r²SCAN run on tetragonal LuVS4 in I4_1/amd finished: heat of formation = -1.37 eV per atom
GGA-PBE run on hexagonal MnNi3B2C2 in P-6m2 (remark: doubtful: it includes the strain energy of another functional's geometry) finished: heat of formation = 0.33 eV per atom
r²SCAN run on BaCdOSe in Pm (remark: doubtful: it includes the strain energy of another functional's geometry) finished: heat of formation = -1.73 eV per atom
GGA-PBEsol run on TaWCO in P3m1 finished: heat of formation = -0.52 eV per atom
LAK run on GeBi2In2S7 in P-3m1 (remark: doubtful: it includes the strain energy of another functional's geometry) finished: heat of formation = -0.49 eV per atom
GGA-PBEsol run on tetragonal TiGeO4 in P-42_1m finished: heat of formation = -2.38 eV per atom
MACE-MPA-0 (machine-learned potential) run on PbSi7 in Pm finished: heat of formation = 0.16 eV per atom
rev-vdW-DF2 run on Cd4SeS3 in P4/mmm finished: heat of formation = -0.58 eV per atom
GGA-PBE run on LiNi2Tl in P63/mmc (remark: doubtful: it includes the strain energy of another functional's geometry) finished: heat of formation = 0.15 eV per atom
PET-MAD-S 1.6 (machine-learned potential) run on orthorhombic ordered In0.75Ga0.25S in Cmmm finished: heat of formation = -0.56 eV per atom
PBE+U run on orthorhombic FeZn3Cr8O16 in Pmm2 finished: heat of formation = -2.25 eV per atom
r²SCAN run on rhombohedral CdBeSSe in R3m (remark: doubtful: it includes the strain energy of another functional's geometry) finished: heat of formation = -0.72 eV per atom
GGA-PBE run on orthorhombic HfSnS4 in Cmmm finished: heat of formation = -0.83 eV per atom
PET-OMat-S (machine-learned potential) run on monoclinic Na6LiAgS4 in C2/m finished: heat of formation = -0.99 eV per atom
DFT-LDA run on monoclinic Mg2HgIn2Pb in Pm finished: heat of formation = -0.13 eV per atom
PET-OMat-S (machine-learned potential) run on orthorhombic GeS in Cmcm (remark: doubtful: it includes the strain energy of another functional's geometry) finished: heat of formation = -0.21 eV per atom [experiment: GeS (orthorhombic, Pnma): formation enthalpy -69 kJ/mol, or -0.358 eV/atom]